Calculated properties

At the r2SCAN level, Cu1 La4 Zn3 (P4/mmm) shows a real dielectric function ε_1(633 nm) of -3.4 and an ε″(633 nm) of 20.
At the r2SCAN level, UMn4Al8 (I4/mmm) shows a real dielectric function ε_1(633 nm) of -0.48 and an ε″(633 nm) of 19.
According to r2SCAN, Mg14 Sb1 Zn1 (P6̄m2) has a real dielectric function ε_1(633 nm) of -32 and an ε″(633 nm) of 19.
According to r2SCAN, Co4 Sn1 Zr1 (F4̄3m) has a real dielectric function ε_1(633 nm) of -4.9 and an ε″(633 nm) of 34.
At the r2SCAN level, La5 Pt2 Ru1 (C2/m) shows a real dielectric function ε_1(633 nm) of -3.7 and an ε″(633 nm) of 16.
At the r2SCAN level, Y6As3P2S (C2/m) shows a real dielectric function ε_1(633 nm) of 9.7 and an ε″(633 nm) of 7.3.
At the r2SCAN level, Ba1 Mg4 Pd1 (Pmma) shows a real dielectric function ε_1(633 nm) of -9.0 and an ε″(633 nm) of 12.
According to r2SCAN, Au1 Sc1 Si1 (P6̄m2) has a real dielectric function ε_1(633 nm) of 4.6 and an ε″(633 nm) of 18.
According to r2SCAN, C1 Ga1 Zr2 (P6₃/mmc) has a real dielectric function ε_1(633 nm) of 1.8 and an ε″(633 nm) of 17.
According to r2SCAN, Au4 Bi1 In1 (Cmcm) has a real dielectric function ε_1(633 nm) of -17 and an ε″(633 nm) of 23.
At the r2SCAN level, Nb1 O2 (I4₁/amd) shows a real dielectric function ε_1(633 nm) of 0.62 and an ε″(633 nm) of 5.4.
According to r2SCAN, Ba1 Mg1 Pd1 Zn2 (Imm2) has a real dielectric function ε_1(633 nm) of -11 and an ε″(633 nm) of 11.
According to r2SCAN, Sc3Rh2PtGa3 (P-62m) has a real dielectric function ε_1(633 nm) of 3.4 and an ε″(633 nm) of 14.
At the r2SCAN level, Rh5 Sc2 Sn1 (Pbam) shows a real dielectric function ε_1(633 nm) of 9.8 and an ε″(633 nm) of 26.
At the r2SCAN level, Al3 La2 (Cmce) shows a real dielectric function ε_1(633 nm) of 0.04 and an ε″(633 nm) of 25.
At the r2SCAN level, Ir4PdAl5 (P4/mmm) shows a real dielectric function ε_1(633 nm) of -2.8 and an ε″(633 nm) of 13.